Simulation summary

In the lab, unstrained ZnS (β, zincblende, F-43m) shows a band gap of 3.84 eV. Calculations on zinc-blende ZnS [F-43m] ((111) in-plane biaxial strain of -0.5%) with DFT (PBE) yield a computed energy gap of 2.24 eV. Calculations on NbPt3S6Se2 [P2/m] (under 6 GPa) with DFT-LDA yield a computed energy gap of 0.00 eV.